Crystal & Case & Method & Remark & Result \\
\hline
Br loss from SiBr$_2$N(CH$_3$)$_2$* to give SiBrN(CH$_3$)$_2$* and Br* on the Si-terminated (10$\bar{1}$1) facet of hexagonal-phase MoSi$_2$ & - & harmonic transition-state theory on RPBE//rev-vdW-DF2 & the surface itself rearranges & log₁₀(k_−1/s⁻¹), reverse step, per site with θ = 1 for each reacting adsorbate, T = 300 °C 5.8 \\
formation of 2 H* from surface-bound H$_2$ on the (110) facet of Mo with C$_6$H$_6$ already adsorbed at an areal density of 2.3 nm⁻² & surface cell area 1.75 nm² & harmonic transition-state theory on RPBE//rev-vdW-DF2 & - & log₁₀(k_−1/s⁻¹), reverse step, per site with θ = 1 for each reacting adsorbate, T = 300 °C 5.7; log10(s$_r$) at 300 °C, with s$_r$ the reactive sticking coefficient without blocking by the layer -0.5 \\
the reaction Al(N(CH3)2)2* + Ta(CH3)3Cl2* → Al(N(CH3)2)2Cl* + Ta(CH3)3Cl* on Al-terminated Al3Ta(110) & - & harmonic transition-state theory on RPBE//rev-vdW-DF2 & the program warned about an electronic state & log₁₀(k_−1/s⁻¹), reverse step, per site with θ = 1 for each reacting adsorbate, T = 300 °C -2.6 \\
formation of MoO$_2$Br* and NH$_3$* from MoO$_2$(NH$_3$)Br* on the Mo/N-terminated (001) facet of β-phase Mo$_2$N & - & harmonic transition-state theory on optB88-vdW//rev-vdW-DF2 & the same calculation in rev-vdW-DF2 missed its lab check on barriers; the program warned about an electronic state & log₁₀(k_−1/s⁻¹), reverse step, per site with θ = 1 for each reacting adsorbate, T = 300 °C 5.9 \\
SiCl$_3$CH$_3$* → CH$_3$* + SiCl$_3$* on Ru(0001) & - & harmonic transition-state theory on RPBE//rev-vdW-DF2 & further bonds break past the saddle & log₁₀(k_−1/s⁻¹), reverse step, per site with θ = 1 for each reacting adsorbate, T = 300 °C -3.4; log10 of the reactive uptake coefficient per gas-surface collision at T = 300 °C -16.1 \\
Langmuir–Hinshelwood step Al(CH$_3$)(a) + H(a) → Al(a) + CH$_4$(a) on the Al-terminated (100) face of RuAl & - & harmonic transition-state theory on r²SCAN+rVV10//rev-vdW-DF2 & the same calculation in rev-vdW-DF2 missed its lab check on barriers & log₁₀(k_−1/s⁻¹), reverse step, per site with θ = 1 for each reacting adsorbate, T = 300 °C -3.0 \\
*SiH → *H + *Si on TiSi$_2$(111) (C54 phase, Si-terminated) & - & harmonic transition-state theory on r²SCAN+rVV10//rev-vdW-DF2 & the same calculation in rev-vdW-DF2 missed its lab check on barriers; the surface itself rearranges & log₁₀(k_−1/s⁻¹), reverse step, per site with θ = 1 for each reacting adsorbate, T = 300 °C 9.0 \\
surface reaction between Al(CH$_3$)$_3$Cl* and WCl$_4$* giving Al(CH$_3$)$_2$Cl* and W(CH$_3$)Cl$_4$* on tungsten (110) & - & harmonic transition-state theory on rev-vdW-DF2 & this method missed its lab check on barriers; the barrier may be far too high, as the path may not begin at the reactant's lowest pose; the path may not begin at the reactant's pose; only an estimate, as no saddle converged & log₁₀(k_−1/s⁻¹), reverse step, per site with θ = 1 for each reacting adsorbate, T = 300 °C 1.7 \\
the reaction H2* + Cl* → HCl* + H* on Ir(111) precovered with 5.8 I per nm² & 1.03 nm² cell & harmonic transition-state theory on rev-vdW-DF2 & this method missed its lab check on clean surfaces' barriers & log₁₀(k_−1/s⁻¹), reverse step, per site with θ = 1 for each reacting adsorbate, T = 300 °C 6.1 \\
cleavage of hydrogen from surface-bound SiHI$_3$, with SiI$_3$ and H both staying adsorbed, on tetragonal WSi$_2$(112) terminated by silicon & - & harmonic transition-state theory on RPBE//rev-vdW-DF2 & further bonds break past the saddle & log₁₀(k_−1/s⁻¹), reverse step, per site with θ = 1 for each reacting adsorbate, T = 300 °C -1.2; log10 of the reactive uptake coefficient per gas-surface collision at T = 300 °C -8.9 \\
O$_3$* → O$_2$* + O* on acac-precovered Rh(111) (1.9 acac/nm²) & 1.57 nm² cell, acac: acetylacetonate & harmonic transition-state theory on optB88-vdW//rev-vdW-DF2 & the same calculation in rev-vdW-DF2 missed its lab check on clean surfaces' barriers; the layer rearranges into a higher form than its reference, and a lower one may exist; no saddle, as the path falls straight to the products; may be too fast, as any rise to the separated fragments isn't counted; a reactant or product has no intact minimum & log₁₀(k_−1/s⁻¹), reverse step, per site with θ = 1 for each reacting adsorbate, T = 300 °C -7.1 \\
dissociation of adsorbed SiCl$_2$I into adsorbed SiClI and an adsorbed Cl atom on Ni-terminated δ-Ni$_2$Si(100) (axes b < a < c) & - & harmonic transition-state theory on optB88-vdW//rev-vdW-DF2 & the same calculation in rev-vdW-DF2 missed its lab check on barriers; an adsorbate has partly split & log₁₀(k_−1/s⁻¹), reverse step, per site with θ = 1 for each reacting adsorbate, T = 300 °C 8.0 \\
Ti(C$_2$H$_5$)Br$_3$* → TiBr$_3$* + C$_2$H$_5$* on Al-terminated Al$_3$Ti(110) & - & harmonic transition-state theory on RPBE//rev-vdW-DF2 & the program warned about an electronic state & log₁₀(k_−1/s⁻¹), reverse step, per site with θ = 1 for each reacting adsorbate, T = 300 °C 7.7 \\
elementary step *HBr → *Br + *H on the N/Ti-terminated (100) surface of TiN & - & harmonic transition-state theory on r²SCAN+rVV10//rev-vdW-DF2 & the same calculation in rev-vdW-DF2 missed its lab check on barriers; no saddle was found on the path; a reactant or product has no intact minimum & log₁₀(k_−1/s⁻¹), reverse step, per site with θ = 1 for each reacting adsorbate, T = 300 °C -0.2 \\
scission of surface-bound CoH(PF$_3$)$_3$ into surface-bound CoH(PF$_3$)$_2$ and PF$_3$ on the Al/Co termination of CoAl(110) & - & harmonic transition-state theory on r²SCAN+rVV10//rev-vdW-DF2 & the same calculation in rev-vdW-DF2 missed its lab check on barriers; the energy of spin polarization is rev-vdW-DF2's; a lower path, on which other bonds change too, may exist; the slab's lower magnetic state isn't used; a reactant or product has no intact minimum & log₁₀(k_−1/s⁻¹), reverse step, per site with θ = 1 for each reacting adsorbate, T = 300 °C 0.7 \\
reaction TaCp(CO)4* → Ta(CO)4* + (Cp)* on Si-terminated TaSi2(10-12) & - & harmonic transition-state theory on RPBE//rev-vdW-DF2 & the surface itself rearranges; DFT didn't follow the whole path & log₁₀(k_−1/s⁻¹), reverse step, per site with θ = 1 for each reacting adsorbate, T = 300 °C -4.0; log10 of the reactive uptake coefficient per gas-surface collision at T = 300 °C -24.8 \\
the reaction CCCC* → 2 C2* on Al/Sc-terminated Al3Sc(111) & - & harmonic transition-state theory on RPBE//rev-vdW-DF2 & the surface itself rearranges & log₁₀(k_−1/s⁻¹), reverse step, per site with θ = 1 for each reacting adsorbate, T = 300 °C 1.3 \\
carbon-depositing step CNH$_2$* → NH$_2$* + C* on silicon-terminated CoSi$_2$(111) & - & harmonic transition-state theory on r²SCAN+rVV10//rev-vdW-DF2 & the same calculation in rev-vdW-DF2 missed its lab check on barriers; the surface itself rearranges & log₁₀(k_−1/s⁻¹), reverse step, per site with θ = 1 for each reacting adsorbate, T = 300 °C 1.0 \\
the reaction CH2CO* → CH2* + CO* on Co(0001) & - & harmonic transition-state theory on RPBE//rev-vdW-DF2 & - & log₁₀(k_−1/s⁻¹), reverse step, per site with θ = 1 for each reacting adsorbate, T = 300 °C 5.5; log10 of the reactive uptake coefficient per gas-surface collision at T = 300 °C -1.5 \\
reaction Cu(cod)* + O* → Cu(cyclo[CH2CH2CHCHCH2CHCHCH])* + OH* on Cu(111) & cod: 1,5-cyclooctadiene & harmonic transition-state theory on r²SCAN+rVV10//rev-vdW-DF2 & the same calculation in rev-vdW-DF2 missed its lab check on barriers & log₁₀(k_−1/s⁻¹), reverse step, per site with θ = 1 for each reacting adsorbate, T = 300 °C 9.3 \\
elementary step Al(C$_2$H$_5$)$_3$* + TiF$_4$* → Al(C$_2$H$_5$)$_3$F* + TiF$_3$* on the Al-terminated (110) surface of γ-TiAl & - & harmonic transition-state theory on r²SCAN+rVV10//rev-vdW-DF2 & the same calculation in rev-vdW-DF2 missed its lab check on barriers; the energy of spin polarization is rev-vdW-DF2's; a lower minimum than the products' lies just after the saddle; only an estimate, as no saddle converged; the slab's lower magnetic state isn't used & log₁₀(k_−1/s⁻¹), reverse step, per site with θ = 1 for each reacting adsorbate, T = 300 °C 9.3 \\